{"formula": "Rb₂AuF₅", "sg": "P4/mmm", "xc": "GGA-PBEsol", "remark": "doubtful", "hole effective mass (harmonic mean over directions) [m_e]": 1.085}